First-principles data

- O vacancy with added N near the amorphous Al₂O₃/amorphous InGaZn₄O₇ interface, 0.4 Å into the amorphous Al2O3 from interface 2: r2SCAN (remark: one site in one model; the same calculation in HSE06 missed its lab check) (+1/-1) charge transition level above the VBM of amorphous InGaZn₄O₇ 0.58 eV
- an O vacancy near the interface of amorphous HfO2 on amorphous InGaZn4O7, 0.2 Å into the amorphous HfO2 from interface 1: HSE06 (remark: one site in one model; one charge is only metastable; includes a wider rearrangement of the stack; this method missed its lab check) (+1/0) charge transition level above the VBM of amorphous InGaZn₄O₇ 3.78 eV